With r²SCAN, we obtain for Fe migration by the vacancy mechanism in Ta2AlC [P63/mmc] (on Al's site, paired with a vacancy of Al) (remark: not checked against measurements; activation energies built on it missed their lab check) an in-plane migration barrier, (001) plane of 0.81 eV and a highest saddle-point energy for solute jumps, relative to the most stable solute–vacancy pair of 0.81 eV.
With RPBE on r2SCAN geometries, we obtain for Na migration by the interstitial mechanism in HfB2 [P6/mmm] (remark: not checked against measurements) an in-plane migration barrier, (001) plane of 0.69 eV and a barrier to long-range 3D migration of 1.93 eV.
Calculations on Pd migration by the interstitial mechanism in theta-Al2O3 [C2/m] (path: the lowest for long-range travel along one line, charge +2) with HSE06 (remark: not checked against measurements) yield a diffusion energy barrier of 1.14 eV.
Calculations on indium diffusing by the vacancy mechanism in MoC [P-6m2, #187] (substituting for C, as a complex with a vacant C site) with RPBE on r2SCAN geometries (remark: not checked against measurements; an upper bound; activation energies built on it missed their lab check) yield an in-plane migration barrier, (001) plane of 2.41 eV, an upper bound on the migration barrier for three-dimensional diffusion of 4.16 eV and a highest saddle-point energy for solute jumps, relative to the most stable solute–vacancy pair of 1.93 eV.
Calculations on Li migration by the interstitial mechanism in TiB2 [P6/mmm] with optB86b-vdW on r2SCAN geometries (remark: not checked against measurements) yield an in-plane migration barrier, (001) plane of 0.35 eV and a barrier to long-range 3D migration of 1.78 eV.
Calculations on indium diffusing by the vacancy mechanism in RhAl [Pm-3m, #221] (substituting for Al, as a complex with a vacant Al site) with r²SCAN (remark: not checked against measurements; activation energies built on it missed their lab check) yield a barrier to long-range 3D migration of 2.28 eV and a highest saddle-point energy for solute jumps, relative to the most stable solute–vacancy pair of 2.28 eV.
Calculations on Al$_{\mathrm{i}}$ migration in zinc-blende InP [F-43m, #216] (path: the lowest for long-range travel, charge +1) with PBEsol yield a diffusion energy barrier of 0.88 eV.
With r²SCAN, we obtain for Rh migration by the interstitial mechanism in W2C [P-31m] (remark: not checked against measurements) an in-plane migration barrier, (001) plane of 1.54 eV, a barrier to long-range 3D migration of 2.48 eV and a highest saddle-point energy along the Rh diffusion path relative to bulk Rh of 5.50 eV.
Calculations on Ag migration by the vacancy mechanism in NbN [P-6m2] (on Nb's site, paired with a vacancy of Nb) with optB86b-vdW on r2SCAN geometries (remark: not checked against measurements; activation energies built on it missed their lab check) yield an in-plane migration barrier, (001) plane of 2.54 eV, an upper bound on the migration barrier for three-dimensional diffusion of 3.68 eV and a highest saddle-point energy for solute jumps, relative to the most stable solute–vacancy pair of 1.46 eV.
Calculations on diffusion of the pair of substitutional Cl and a vacancy on Ir sites in bulk CsCl-type IrAl with RPBE (remark: not checked against measurements) yield an energy barrier for migration of 4.41 eV.
Calculations on diffusion of the pair of substitutional Cu and a vacancy on Si sites in bulk tetragonal MoSi2 with PBEsol (remark: the same calculation in r2SCAN missed its lab check) yield an energy barrier for migration of 0.51 eV.
With r²SCAN, we obtain for osmium diffusing by the vacancy mechanism in CoSi$_2$ [Fm-3m, #225] (substituting for Co, as a complex with a vacant Co site) (remark: not checked against measurements; an upper bound; activation energies built on it missed their lab check) a barrier to long-range 3D migration of 2.29 eV and a highest saddle-point energy for solute jumps, relative to the most stable solute–vacancy pair of 1.70 eV.
Calculations on Cu$_{\mathrm{i}}$ migration in RuSi [Pm-3m, #221] with PBEsol on r2SCAN geometries (remark: not checked against measurements) yield a barrier to long-range 3D migration of 0.63 eV and a highest saddle-point energy along the Cu diffusion path relative to bulk Cu of 6.91 eV.
With r²SCAN, we obtain for sodium diffusing by the vacancy mechanism in Mo$_2$C [Pbcn, #60] (Mo-site substitution plus Mo vacancy, a < c < b cell convention) (remark: not checked against measurements; activation energies built on it missed their lab check) an E$_m$ along [20-1] of 3.44 eV, an upper bound on the migration barrier for three-dimensional diffusion of 3.46 eV and a highest saddle-point energy for solute jumps, relative to the most stable solute–vacancy pair of 3.34 eV.
With r²SCAN, we obtain for Zn$_{\mathrm{i}}$ migration in IrSi [Pnma, #62] (lattice parameters b < a < c) (remark: not checked against measurements) an E$_m$ along [010] of 0.40 eV, an in-plane migration barrier, (100) plane of 0.92 eV, a barrier to long-range 3D migration of 1.26 eV and a highest saddle-point energy along the Zn diffusion path relative to bulk Zn of 2.49 eV.
Calculations on rhenium diffusing by the vacancy mechanism in Ta$_2$C [P-3m1, #164] (substituting for Ta, as a complex with a vacant Ta site) with RPBE on r2SCAN geometries (remark: not checked against measurements; a structure wasn't relaxed in its final electronic state; activation energies built on it missed their lab check) yield an in-plane migration barrier, (001) plane of 3.77 eV, an upper bound on the migration barrier for three-dimensional diffusion of 4.03 eV and a highest saddle-point energy for solute jumps, relative to the most stable solute–vacancy pair of 3.77 eV.
With r²SCAN, we obtain for ruthenium vacancy diffusion in Ru$_2$Al$_3$ [I4/mmm, #139] (host-atom diffusion) (remark: not checked against measurements; activation energies built on it missed their lab check) an in-plane migration barrier, (001) plane of 3.10 eV and an upper bound on the migration barrier for three-dimensional diffusion of 6.72 eV.
Calculations on vanadium diffusing by the vacancy mechanism in AuAl$_2$ [Fm-3m, #225] (substituting for Al, as a complex with a vacant Al site) with optB86b-vdW on r2SCAN geometries (remark: not checked against measurements; activation energies built on it missed their lab check) yield a barrier to long-range 3D migration of 1.18 eV and a highest saddle-point energy for solute jumps, relative to the most stable solute–vacancy pair of 1.18 eV.
Calculations on Ag migration by the vacancy mechanism in RhSi [Pnma] (on Si's site, paired with a vacancy of Si, axes b < a < c) with PBEsol on r2SCAN geometries (remark: not checked against measurements; activation energies built on it missed their lab check) yield an E$_m$ along [010] of 0.84 eV, an upper bound on the migration barrier for three-dimensional diffusion of 2.10 eV and a highest saddle-point energy for solute jumps, relative to the most stable solute–vacancy pair of 0.27 eV.
Calculations on indium diffusing by the vacancy mechanism in MoN [Pnma, #62] (on the Mo site, paired with a V_Mo, axes b < c < a) with r²SCAN (remark: not checked against measurements; the perfect host can distort, which makes this less sure; a structure wasn't relaxed in its final electronic state; activation energies built on it missed their lab check) yield an E$_m$ along [010] of 3.25 eV, an in-plane (100) migration barrier, upper bound of 3.59 eV, an upper bound on the migration barrier for three-dimensional diffusion of 3.73 eV and a highest saddle-point energy for solute jumps, relative to the most stable solute–vacancy pair of 0.56 eV.
With RPBE on r2SCAN geometries, we obtain for antimony diffusing by the vacancy mechanism in TaSi$_2$ [P6$_2$22, #180] (substituting for Si, as a complex with a vacant Si site) (remark: not checked against measurements; activation energies built on it missed their lab check) an E$_m$ along [1-10] of 1.19 eV, an upper bound on the migration barrier for three-dimensional diffusion of 1.26 eV and a highest saddle-point energy for solute jumps, relative to the most stable solute–vacancy pair of 0.82 eV.
With r²SCAN, we obtain for Ge migration by the vacancy mechanism in 3C-SiC [F-43m] (path: the lowest for long-range travel, on Si's site, paired with a vacancy of Si, charge -1) (remark: a change of spin could lower the barrier; not checked against measurements) a diffusion energy barrier of 3.70 eV.
Calculations on chromium diffusing by the vacancy mechanism in ScAl [Pm-3m, #221] (substituting for Al, as a complex with a vacant Al site) with r²SCAN (remark: not checked against measurements; the whole cell distorts, so it may depend on the cell's size; an upper bound; activation energies built on it missed their lab check) yield a barrier to long-range 3D migration of 2.81 eV and a highest saddle-point energy for solute jumps, relative to the most stable solute–vacancy pair of 1.60 eV.
Calculations on potassium diffusing by the vacancy mechanism in Ni$_3$Si [Pm-3m, #221] (substituting for Ni, as a complex with a vacant Ni site) with optB86b-vdW on r2SCAN geometries (remark: not checked against measurements; activation energies built on it missed their lab check) yield a barrier to long-range 3D migration of 2.08 eV and a highest saddle-point energy for solute jumps, relative to the most stable solute–vacancy pair of 2.08 eV.